Simulation summary

Q: What does HSE06 give for a substitutional Cu impurity at the Zn site (CuZn) in zincite (zinc oxide) (charge 0, spin 1/2, about Cs symmetry, nucleus: Zn with 4 O at 1.97 to 1.98 Å, 3.22 Å from the atom with the most spin, mean of 2 alike) (remark: its structure isn't quite that of the measured centre; the isotropic part lacks core polarization)?
A: The ⁶⁷Zn principal hyperfine coupling constant (smallest in magnitude) is 0.14 MHz, the principal component of A(⁶⁷Zn) with the second-largest absolute value is 0.47 MHz and the ⁶⁷Zn principal hyperfine coupling constant (largest in magnitude) is 1.29 MHz.